First-principles data

| crystal | space group | method | remark | net magnetic moment [μB/atom] |
|---|---|---|---|---|
| Cu2HgSnTe4 | I-4, tetragonal | r²SCAN+rVV10 | - | 0.00 |
| Pr2GaSe | Cmcm, orthorhombic | DFT-r2SCAN | 4f moments left out | 0.00 |
| G-La2Si2O7 | - | DFT-HSE06 | - | 0.00 |
| LiSr3Pd | Pnma, orthorhombic | DFT-r2SCAN | - | 0.00 |
| ordered Sn0.5Ge0.5O2 | P2_1/c, monoclinic | DFT-r2SCAN | - | 0.00 |
| perovskite DyGaO3 | - | r²SCAN+rVV10 | 4f moments left out | 0.00 |
| Y2CuIn8 | P4/mmm, tetragonal | DFT-r2SCAN | - | 0.00 |
| CoNi2 | Immm | DFT-r2SCAN | - | 1.09 |
| Sc3Ni6Sn5 | Immm, orthorhombic | DFT-r2SCAN | - | 0.00 |
| orthorhombic Ni3(AsO4)2 | - | r²SCAN+U+rVV10 | the magnetic order is undecided | 0.15 |
| CoCu47Sn16 | Cm | DFT-PBEsol | - | 0.00 |
| ZnMn15O4F24 | Cm, monoclinic | r²SCAN+U | the magnetic order is undecided | 0.11 |
| Cd2Ge2AsP3 | C2 | DFT-HSE06 | - | 0.00 |
| KSn3Te4 | Cmmm, orthorhombic | r²SCAN+rVV10 | - | 0.00 |
| Y2GeS | R-3m, rhombohedral | DFT-r2SCAN | - | 0.00 |
| Fe3Pb2 | R-3m, rhombohedral | DFT-r2SCAN | - | 1.56 |
| SnSb3 | R-3m, rhombohedral | DFT-r2SCAN | - | 0.00 |
| MgRuB | P6_222, hexagonal | r²SCAN+rVV10 | - | 0.00 |
| PrTeSe2 | Cmcm, orthorhombic | r²SCAN+D4 | 4f moments left out | 0.00 |
| Li6CdCl8 | Fm-3m, cubic | r²SCAN+rVV10 | - | 0.00 |
| Ti5Si3C | P6_3/mcm, hexagonal | DFT-r2SCAN | - | 0.00 |
| Mg5Nb4O15 | P-3c1, trigonal | DFT-r2SCAN | - | 0.00 |
| Zr2W3Si4 | Pnma | DFT-r2SCAN | - | 0.00 |
| BaGd2O4 | Pnma, orthorhombic | DFT-HSE06 | - | 0.00 |
| AgBrF5 | P-1, triclinic | r²SCAN+D4 | - | 0.00 |
| VRh2Be | Fm-3m, cubic | DFT-r2SCAN | - | 0.23 |
| KMnAs | P4/nmm, tetragonal | DFT-r2SCAN | - | 0.00 |
| alpha-Ta2C | - | rev-vdW-DF2 | - | 0.00 |
| Li3TeSe3Cl | R3m, rhombohedral | r²SCAN+rVV10 | - | 0.00 |
| PbTi2O6 | C2/m | r²SCAN+U | - | 0.00 |
| Ag2SiO3 | P2_12_12_1, orthorhombic | r²SCANh | - | 0.00 |
| Li3InO3 | P-31c, trigonal | DFT-r2SCAN | - | 0.00 |